First-principles data

Calculations on the Pb_Si substitutional defect at a (0001) double Shockley SF (DSSF) with (6,2) stacking in SiC in P6$_{3}$mc, hexagonal (4H polytype, Zhdanov notation read toward the Si face, charge state 0, relative to the same defect at the bulk h site) with PBEsol on rescaled r2SCAN geometries (VASP) (remark: not checked against measurements) yield a relative energy of the site in a cubic-stacked layer 0.9 Å from the fault centre towards the anion-terminated face of 0.038 eV and a segregation energy in a cubic-stacked layer 1.6 Å from the fault centre towards the cation face of 0.037 eV.

With PBEsol on rescaled r2SCAN geometries (VASP), we obtain for Mg on Ga's site at the intrinsic stacking fault on (111) in GaP in F-43m (charge -1, relative to its site in the bulk on the polar fault's lower-energy side) (remark: not checked against measurements; uncertain by about 0.005 eV from the potential step across the fault) a site energy ΔE in a hexagonal (h) stacking environment, 0.4 Å from the centre of the planar defect towards the cation-terminated face of -0.045 eV and an E$_{site}$ (hexagonal stacking, 2.8 Å from the fault midplane toward the anion face) of -0.022 eV.

Calculations on Si on As's site at the coherent twin boundary on (111) in GaAs in F-43m (a rotation twin, charge -1, relative to its site in the bulk on the polar fault's lower-energy side) with HSE06 on r2SCAN geometries (VASP) (remark: not checked against measurements; uncertain by about 0.005 eV from the potential step across the fault) yield a site energy ΔE in a hexagonal (h) stacking environment, 1.2 Å from the centre of the planar defect towards the cation-terminated face of 0.018 eV, a relative energy of the site in a cubic-stacked layer 2.1 Å from the fault centre towards the anion-terminated face of 0.005 eV and a segregation energy in a cubic-stacked layer 4.5 Å from the fault centre towards the cation face of 0.000 eV.